Simulation summary

hydroxylated (101) face of α-cristobalite SiO2 with 4.9 OH nm⁻² present as single silanols, band of the C-H stretch of CH bonded to two C and Ru (4 modes per cell) at the reacting site after the step O-H* + Ru(EtCp)(dmpd) → O-Ru(EtCp)* + Hdmpd (dmpd = 2,4-dimethylpentadienyl), simulation cell of 1.6 nm² / rev-vdW-DF2 (remark: such values missed their lab check in r2SCAN+rVV10; the product may have lower forms) / intensity-weighted band centre (harmonic) 3115 cm⁻¹
β-Si3N4(0001) with 6.0 NH2 and 6.0 NH per nm², loss peak (mostly the antisymmetric N-H stretch of weakly hydrogen-bonded NH2 bonded to Si) in the infrared difference spectrum (after less before, reacting groups only, field normal to the surface, 20 cm-1 line width) of the step N-H* + Hf(NEtMe)4 → N-Hf(NEtMe)3* + HNEtMe, 1.5 nm² cell / r2SCAN+rVV10 (remark: such values missed their lab check in r2SCAN+rVV10; the product may have lower forms) / harmonic frequency ω 3601 cm⁻¹
H/Si(110) (H-capped everywhere but the reacting site), band of the bend of SiH bonded to Si (mixed with the bend of SiH bonded to three Si; one mode per cell) at the reacting site after the step SiH2CH3* → SiH* + CH4(g) (at two bonded surface atoms (Si-SiH2CH3 and Si-H)), simulation cell of 1.3 nm² / r2SCAN+rVV10 (remark: the product may have lower forms) / harmonic frequency ω 624 cm⁻¹ / ω_harm (D in place of H) 457 cm⁻¹
monoclinic HfO2 (P21/c), Sn on Hf's site next to interstitial O, charge 0, at a 3-fold site of O, C1 symmetry, local vibrational mode: the only one, mainly a stretch of O-O / RPBE at r2SCAN's lattice (remark: its lab check passed, but had no case like this) / harmonic frequency ω 864 cm⁻¹
hydroxylated α-Al2O3(0001), with 15.3 bridging OH per nm², band of the bend of CH bonded to two C (the 6th highest in wavenumber of 7 such; one mode per cell) at the reacting site after the step O-H* + Hf(MeCp)2Me(OMe) → O-Hf(MeCp)2(OMe)* + CH4, 1.4 nm² cell / GGA-PBEsol (remark: such values missed their lab check in r2SCAN+rVV10; the product may have lower forms) / harmonic frequency ω 786 cm⁻¹